DFT results

PtAl (space group P213), Pt-Al divacancy / r2SCAN (remark: this method missed its lab check on diffusion in compounds; a lower path may exist) / migration barrier 1.21 eV / activation energy of diffusion, formation plus migration (stoichiometric crystal at 300 °C) 4.11 eV
exchange reaction SiHCl₃(g) + SiH₂Cl₂(g) → SiCl₄(g) + SiH₃Cl(g) / r2SCAN-D4//ωB97X-D3(BJ) (remark: not checked against measurements) / activation enthalpy at 298 K (from separated reactants, singlet path) 175.3 kJ/mol
o-Hf₀.₅Zr₀.₅O₂(100)/a-SiO₂ heterostructure, interstitial H (charge -1; 4.1 Å into the orthorhombic Hf0.5Zr0.5O2 from the interface; nearest its centre are H at 0.0 Å, Hf at 2.0 Å and O at 2.1 Å) in a stack / PBEsol on HSE06 geometries (remark: atoms' shifts narrowly missed their lab check; one small model of the interface; the alloy is an ordered stand-in) / initial-state O 1s binding-energy shift caused by the defect (one atom 2.3 Å from the defect's centre, the highest in value of 3 sorts there) -0.02 eV / initial-state O 1s binding-energy shift caused by the defect (one atom 2.7 Å from the defect's centre) -0.01 eV / initial-state O 1s binding-energy shift caused by the defect (one atom 2.8 Å from the defect's centre, the lower in value of 2 sorts there) -0.11 eV / initial-state O 1s binding-energy shift caused by the defect (one atom 2.8 Å from the defect's centre, the higher in value of 2 sorts there) 0.02 eV / initial-state Zr 3d binding-energy shift caused by the defect (one atom 2.9 Å from the defect's centre) -0.12 eV / initial-state Zr 3d binding-energy shift caused by the defect (one atom 3.0 Å from the defect's centre) -0.10 eV
one Al atom on free-standing pristine graphene / RPBE on r2SCAN+rVV10 geometries (remark: the same calculation in r2SCAN+rVV10 missed its lab check; may not be converged) / binding energy (at its deepest site, against the free atom, positive if bound) 0.65 eV / energy relative to the free atom (at the transition state for passing through) 7.36 eV